Within optB88-vdW, Mg3CdSe4 in P-43m is found to have a calculated largest eigenvalue gap in the neighborhood of the Fermi level of 1.968 eV and a calculated occupied-unoccupied gap of 1.968 eV. Within optPBE-vdW, Ru on the Fe site (next to 4 B, 5 Co, 3 Fe and 3 Ni) in NiCo4Fe3B4 in Cm (1 in every 9 substituted) is found to have a mean density of states in a window of roughly ±0.4 eV centred on EF of 0.924 states/eV per atom, a degree of spin polarisation around EF of -42.17 %, a net spin magnetisation per cell of 29.15 μB and a largest atomic spin magnetic moment of 2.134 μB. Within HSE06, Ca2AgGaSe4 in I-42m is found to have an average electron effective mass of 0.22 m_0. Within PBEsol, a (010)-oriented surface of Au2CoLa5 in Pbam (d_slab = 12.4 Å) is found to have a work function φ of 2.75 eV. The neutral F self-interstitial in RhNiF6 in R-3 (32 atoms/cell) was studied in r2SCAN+rVV10, where its net spin magnetisation per cell equals 11 μB and its largest atomic spin magnetic moment equals 1.801 μB. Within HISS+SOC, a (11-20)-oriented surface of Cs2SiH6 in P-3m1 (d_slab = 8.6 Å) is found to have a CBM depth below vacuum of 1.75 eV. Within r2SCAN+rVV10, a neutral O vacancy (1-fold site) in Cu2MoO5 in C2/m (32-atom cell, from the pure elements) (remark: doubtful: it includes the strain energy of another functional's geometry) is found to have a formation enthalpy of 4.14 eV. A neutral Ag vacancy defect in CuAgYMg in F-43m (32-atom supercell, referenced to the pure elements) was studied in OFR2 (remark: doubtful: it includes the strain energy of another functional's geometry), where its formation enthalpy equals 0.73 eV.